{"compound": "AlH(CH3)Cl(ads) → AlHCl(ads) + CH3(ads) on Al/Cu-terminated θ CuAl2(101)", "method": "rev-vdW-DF2", "remark": "this method missed its lab check", "activation barrier from the adsorbed reactant [eV]": 0.56, "energy of the transition state relative to the gas-phase reactant [eV]": -0.90}
{"compound": "wurtzite GaN", "space_group": "P63mc", "system": "B on Ga's site next to Cd on Ga's site, charge 0, spin 1/2, about C1 symmetry, nucleus: Ga with 4 N at 1.94 to 2.00 Å, 3.28 Å from the atom with the most spin", "method": "PBEsol on HSE06 geometries", "remark": "the isotropic part lacks core polarization", "isotropic ⁶⁹Ga hyperfine coupling a [MHz]": -13.5, "axial ⁶⁹Ga hyperfine coupling b (A∥ = a + 2b) [MHz]": 0.40}
{"compound": "the reaction Si3H8* → SiH3SiH2SiH2* + H* on Si-terminated Mo3Si(110) precovered with 8.9 Si per nm²", "system": "1.35 nm² cell", "method": "rev-vdW-DF2", "remark": "this method missed its lab check on clean surfaces' barriers", "activation barrier from the adsorbed reactant [eV]": 0.41, "reverse activation barrier from the separately adsorbed products [eV]": 1.32, "energy of the transition state relative to the gas-phase reactant [eV]": -0.18}
{"compound": "fluorite CaF2", "system": "O substituting for F (O_F), charge -1, Td symmetry, local vibrational mode: the only one, 3-fold degenerate", "method": "RPBE at r2SCAN's lattice", "harmonic wavenumber [cm-1]": 483}
{"compound": "amorphous In2O3", "system": "In atom (bonded to 5 O; 3.65 Å from the defect) at an O vacancy with one H 2.1 Å away (charge -1; as H on metal; the missing O was bonded to 3 In; the metals nearest to the vacant site are In at 1.6 Å, In at 1.8 Å, In at 2.1 Å, In at 3.6 Å and In at 3.8 Å)", "method": "LAK on r2SCAN geometries", "remark": "such values missed their lab check, which had only other elements; a learned potential made the glass; it may ionize in a larger cell; metals trap two of the electrons, and in HSE06 such forms are almost never as stable as charge +1", "quadrupole coupling C_Q of ¹¹⁵In [MHz]": 224}
{"compound": "reaction 2 NiCp(NO)(g) + 10 Al(CH3)2Cl(g) → Ni2Al3(s) + 2 AlCp(g) + 5 Al(CH3)Cl2(g) + 2 HCN(g) + 2 CO(g) + 5 H2(g) + 11 CH3(g)", "method": "CCSD(T) with measured sublimation enthalpies and rev-vdW-DF2's formation energy of the solid", "reaction enthalpy at 298 K [eV]": 18.73}
{"compound": "amorphous In-Ga oxide (In:Ga = 2:1)", "system": "In atom (bonded to 6 O; 3.45 Å from the defect) at interstitial H (charge -1; as H on metal; nearest metals Ga at 1.6 Å, In at 2.1 Å, In at 2.6 Å, In at 3.2 Å and In at 3.5 Å)", "method": "LAK on r2SCAN geometries", "remark": "such values missed their lab check, which had only other elements; a learned potential made the glass; usually not the lowest form at this charge", "quadrupole coupling C_Q of ¹¹⁵In [MHz]": 197}
{"compound": "diamond (C)", "system": "substitutional Si complexed with substitutional N (Si_C–N_C), charge -1, Cs symmetry, local vibrational mode: the highest of 2", "method": "RPBE at r2SCAN's lattice", "harmonic wavenumber [cm-1]": 1441}
{"compound": "the aqueous equilibrium [Fe(C2H3O2)2(H2O)4]⁺ + C2H3O2⁻ ⇌ [Fe(C2H3O2)3(H2O)3] + H2O", "system": "ligand, in any protonation state: acetate", "method": "ωB97M-V/C-PCM//B3LYP-D4 with no outer waters", "remark": "the same calculation in ωB97M-V/SMD missed its lab check", "log10 of the binding constant at 25 °C": 14.9}
{"compound": "α-cristobalite SiO2(101) with 4.9 single silanols per nm²", "system": "reaction O-Ti(OtBu)3* + H2O → O-Ti(OH)(OtBu)2* + tBuOH (co-reactant's ligand exchange; following O-H* + Ti(OtBu)4 → O-Ti(OtBu)3* + tBuOH; the grafted Ti is bonded to one O of the surface), 1.63 nm² cell", "method": "r2SCAN+rVV10", "highest occupied level of the slab (after the step, with any gaseous product gone, relative to vacuum) [eV]": -6.86, "lowest unoccupied level of the slab (after the step, with any gaseous product gone, relative to vacuum) [eV]": -2.30, "change in the cell's outward dipole (after the step, with any gaseous product gone, from the surface before the step) [e Å]": -0.14}
{"compound": "otherwise clean InN(11-20)", "system": "reaction NH3(g) + Cl* → NH2* + HCl(g) (exchange with a surface group; the molecule's H atom bonds to the surface group's Cl atom, and the rest of the molecule stays on the surface) at a surface In atom, a neighbouring N bears H, 1.40 nm² cell", "method": "rev-vdW-DF2//r2SCAN+rVV10", "remark": "not checked against measurements; no saddle was found; the reference surface relaxed to a lower form; the surface rearranged as it relaxed", "activation barrier (from the adsorbed state) [eV]": 2.78}
{"compound": "hydroxylated w-ZnO(10-10), 3.0 OH_t + 3.0 OH_b + 3.0 H2O per nm²", "system": "Hf atom (in C6H18HfN3; bonded to 3 N, and to 2 O of the surface) of the adsorbed product of the step O-H* + Hf(NMe2)4 → O-Hf(NMe2)3* + HNMe2, adsorption density 0.75 nm⁻²", "method": "r2SCAN ΔSCF on r2SCAN+rVV10 geometries", "remark": "not checked against measurements; the product may have lower forms; less sure for a transition metal in a compound", "core-level Hf 4f7/2 binding-energy shift (relative to Hf bonded to 4 N in gaseous Hf(NMe2)4) [eV]": -0.29, "initial-state part of the Hf 4f7/2 shift (relative to Hf bonded to 4 N in gaseous Hf(NMe2)4) [eV]": 0.42, "final-state (screening) part of the Hf 4f7/2 shift (relative to Hf bonded to 4 N in gaseous Hf(NMe2)4) [eV]": -0.71}